First-principles data

unimolecular rate theory on ωB97M(2)//PBE0-D3(BJ) gives gaseous SiCl3OH (10 Pa in 100 Pa of N2) (remark: the same calculation in ωB97M-V missed its lab check on main-group rates) a log10 of the summed rate of all one-step unimolecular decomposition pathways in s⁻¹ at 100 °C of -22.1, a log10 of the summed rate of all one-step unimolecular decomposition pathways in s⁻¹ at 200 °C of -14.6, a log10 of the summed rate of all one-step unimolecular decomposition pathways in s⁻¹ at 300 °C of -9.8, a log10 of the summed rate of all one-step unimolecular decomposition pathways in s⁻¹ at 400 °C of -6.4 and a temperature at which the total single-step unimolecular decomposition rate constant reaches 0.01 s⁻¹ of 600 °C.